| Crystal | Case | Method | Remark | Electric quadrupole coupling constant C_Q of the ²H nucleus [MHz] | Asymmetry parameter η of the electric field gradient tensor |
|---|---|---|---|---|---|
| a-InGaZnO4 (cooling rate 3 K/ps) | H atom (neighbours In at 1.83 Å (which has 3 O), In at 1.97 Å (5 O); nearest O at 2.67 and 2.69 Å) at an O vacancy holding one H (charge +1; as H on metal; the missing O was bonded to 2 In and 1 Zn; nearest metals Zn at 2.1 Å, In at 2.1 Å, In at 2.1 Å, Ga at 3.0 Å and Zn at 3.5 Å) | HSE06 on r2SCAN geometries | such values missed their lab check, which had only other elements; a learned potential made the glass | 0.062 | 0.23 |